r²SCAN molecular dynamics predicts that the recoil ejection of HfS from the surface of monoclinic HfO2(-111), initially bare, with O replaced by S at 3.1 per nm² (kick away from the surface along its normal, on HfS as a whole incl. bridging ligands, 4 Hf-O, 1 Hf-S and 1 S-Hf anchoring bonds, Hf 1.48 Å below the topmost atom, 1.31 nm² cell, 0 K) (remark: not checked against measurements; may be off, as the trajectory didn't conserve energy well) has an outward translational energy of desorbed HfS2 (estimated, 17.27 eV recoil) of 0.12 eV.